Computed values

LDA gives Ag₂CuPSe₄ [I-4, #82] a mean atomic volume of 22.0 A^3/atom.

rVV10 predicts that LiZnAs [R-3m, #166] has a mean atomic volume of 20.6 A^3/atom.

r2SCAN-L gives MgSnZn₂O₄ [Pmm2, #25] (remark: doubtful: it includes the strain energy of another functional's geometry) an E_form of -1.74 eV per atom.

HSE06 gives MgZrAuZn [F-43m] a mean atomic volume of 18.2 A^3/atom.

LDA gives TiNiCuIn [F-43m, #216] an E_form of -0.31 eV per atom.

HISS gives GeSe₂ [I4₁/amd, #141] an electronic DOS in a window of about ±0.2 eV centered on the Fermi energy of 0.265 states/eV per atom.

PBEsol+SOC gives triclinic CuWO4 [P-1] (remark: not the ground state) a magnetization M of 0.16 μB per atom.

HSE06 gives InGa3As4 [I-42m] (at 6 GPa) a mean atomic volume of 22.5 A^3/atom.

LDA gives WNi₂ [P6/mmm, #191] a lowest ω_opt(Γ) (< 0 if imaginary) of 107.6 1/cm.

PET-OMAD-S (machine-learned potential) predicts that Sr₃Zn₃BiAs₂H₃ [R3, #146] has a bulk modulus B of 48 GPa.

r2SCAN predicts that Cd₂Hg₂SeTe₃ [R3m, #160] (remark: without LO-TO splitting) has an ω_max(Γ) of 179 1/cm.

HSE06 predicts that NaAgCdPbO₄ [I-4, #82] has a mean atomic volume of 16.9 A^3/atom.